First-principles data

According to PBEsol, Bi3RuFe2O9 [P-3m1] (remark: doubtful) has a heat of formation of -1.03 eV/atom.

At the r2SCAN level, Zr2C3 [Cmcm] shows a heat of formation of -0.22 eV/atom.

In experiments on SiO2 (cristobalite), the formation enthalpy is -909.5 kJ/mol (298 K). According to MACE-MPA-0+D3(BJ) (machine-learned potential), SiO₂ [I4₁/amd, #141] (relaxed from anatase) has a heat of formation of -2.82 eV/atom.

According to LDA, Tl₂Cu₃Se₄ [Fmmm, #69] (remark: doubtful: it includes the strain energy of another functional's geometry) has a heat of formation of -0.09 eV/atom.

According to r2SCAN+rVV10, LaCoNiGa₅ [C2/c, #15] (remark: doubtful: it includes the strain energy of another functional's geometry) has a heat of formation of -0.51 eV/atom.

According to r2SCAN, CrTa₂NbN₄ [R3m, #160] has a heat of formation of -0.97 eV/atom.

At the vdW-DF2 level, CdSnZn₂O₄ [P2/m, #10] (remark: doubtful: it includes the strain energy of another functional's geometry) shows a heat of formation of -1.19 eV/atom.

At the PBEsol level, NbWPtCu [Pmm2, #25] shows a heat of formation of -0.12 eV/atom.

According to OFR2, MgCo2O4 [Fd-3m] (remark: doubtful: it includes the strain energy of another functional's geometry) has a heat of formation of -1.75 eV/atom.

According to LDA, Ga₃Al₃As₂Sb₄ [P3m1, #156] (remark: doubtful: it includes the strain energy of another functional's geometry) has a heat of formation of -0.16 eV/atom.

According to MACE-MPA-0 (machine-learned potential), Ti₆In₂O [P3̄m1, #164] (initial symmetry C2/m) has a heat of formation of -0.77 eV/atom.

At the r2SCAN+rVV10 level, HfZrSn₂Se₂Te₆ [Pm, #6] (remark: doubtful: it includes the strain energy of another functional's geometry) shows a heat of formation of -0.63 eV/atom.

According to MS1, Rh₃CuAl₄ [P4/mmm, #123] has a heat of formation of -0.99 eV/atom.

At the HSE06 level, Ta₃Ti₂W₃ [Immm, #71] shows a heat of formation of -0.03 eV/atom.

At the PET-OMat-S (machine-learned potential) level, Sn₂TiSe₅Te [P3m1, #156] (remark: doubtful: it includes the strain energy of another functional's geometry) shows a heat of formation of -0.50 eV/atom.

At the PET-OMat-S (machine-learned potential) level, Co₂AgCu [P4mm, #99] shows a heat of formation of 0.19 eV/atom.

According to HSE06, Ca₂ZrO₄ [I4/mmm, #139] has a heat of formation of -3.20 eV/atom.

At the rVV10 level, C₆H₁₄CuN₄O₁₂ [P1̄, #2] shows a heat of formation of -0.86 eV/atom.

According to r2SCAN, MgTaRuCu [F4̄3m, #216] has a heat of formation of -0.10 eV/atom.

At the PET-OMat-S (machine-learned potential) level, WAu7 [I4/mmm] shows a heat of formation of 0.25 eV/atom.

In experiments on Fe2O3 (R-3c), the formation enthalpy is -824 kJ/mol (trigonal). At the LDA level, alpha-Fe₂O₃ [R3̄c, #167] (remark: doubtful: it includes the strain energy of another functional's geometry) shows a heat of formation of -1.30 eV/atom.

At the r2SCAN level, HfNi₂As₂ [I4/mmm, #139] shows a heat of formation of -0.45 eV/atom.

At the SevenNet-0 (machine-learned potential) level, TaV₃Ir₂Co₄ [Cmmm, #65] shows a heat of formation of -0.27 eV/atom.

At the r2SCAN+D3(BJ) level, Hf₂TiTe₆ [C2/m, #12] shows a heat of formation of -0.91 eV/atom.